First-principles data

When an In atom (with a share of the trapped electrons; neighbours O at 2.16, 2.18, 2.19, 2.25 and 2.53 Å; nearest metal In at 2.85 Å; 3.92 Å from the defect) at interstitial H (charge -1; as a hydroxyl; nearest metals In at 2.6 Å, In at 2.7 Å, In at 2.8 Å, In at 3.5 Å and In at 3.6 Å) in amorphous In2O3 is calculated with r2SCAN (remark: not checked against measurements; a learned potential made the glass; the structure isn't a minimum in HSE06; it may ionize in a larger cell; metals trap two of the electrons, and in HSE06 such forms are almost never as stable as charge +1; includes a lasting rearrangement of the glass; without the cell's charged background, about 0.2 eV higher per unit of positive charge; with the core hole its sign may differ), the In 1s binding energy shift in the initial-state approximation, relative to the In mean in the pristine film is 0.49 eV and the change in the atom's initial-state In 1s binding energy on introducing the defect is 0.50 eV.

We ran r2SCAN on an In atom (bonded to 6 O; 3.67 Å from the defect) at interstitial H (charge +1; as a hydroxyl; nearest metals Zn at 2.4 Å, In at 2.6 Å, Zn at 2.7 Å, In at 2.7 Å and In at 2.8 Å) in amorphous In-Zn-O with In:Zn = 5:1 (remark: not checked against measurements; a learned potential made the glass; without the cell's charged background, about 0.2 eV higher per unit of positive charge; with the core hole its sign may differ) and found that its In 1s binding energy shift in the initial-state approximation, relative to the In mean in the pristine film is -0.56 eV and its change in the atom's initial-state In 1s binding energy on introducing the defect is 0.12 eV.

When an In atom (bonded to 6 O; 3.67 Å from the defect) at interstitial H (charge -1; as H on metal; nearest metals Zn at 1.7 Å, In at 1.9 Å, Zn at 2.9 Å, Zn at 3.4 Å and Ga at 3.5 Å) in amorphous multicomponent oxide with In, Ga and Zn cations in a mole ratio of 2:1:3 is calculated with r2SCAN (remark: not checked against measurements; a learned potential made the glass; usually not the lowest form at this charge; includes a lasting rearrangement of the glass; without the cell's charged background, about 0.2 eV higher per unit of positive charge; with the core hole its sign may differ), the In 1s binding energy shift in the initial-state approximation, relative to the In mean in the pristine film is -0.41 eV and the change in the atom's initial-state In 1s binding energy on introducing the defect is -0.34 eV.

When an In atom (bonded to 4 O; to 5 O without the defect; 1.98 Å from the defect) at an O vacancy (charge 0; the missing O was bonded to 3 In; nearest metals In at 1.7 Å, In at 2.0 Å, In at 2.3 Å, Ga at 3.0 Å and Ga at 3.5 Å) in amorphous multicomponent oxide with In, Ga and Zn cations in a mole ratio of 3:2:1 is calculated with r2SCAN (remark: not checked against measurements; a learned potential made the glass; with the core hole its sign may differ), the In 1s binding energy shift in the initial-state approximation, relative to the In mean in the pristine film is 0.16 eV and the change in the atom's initial-state In 1s binding energy on introducing the defect is 0.65 eV.